Calculations on a freestanding sheet of BiScSb₂Se₂Te₄ with DFT-PBE yield a hole mass (harmonic mean over directions) of 0.880 m_e and an energy of mixing from BiSb3Se2Te4 and BiSc3Se2Te4 as such sheets of -12.15 meV/atom.